First-principles data

* YPt3Ge (110) surface (P4mm): r2SCAN+rVV10 work function φ 4.33 eV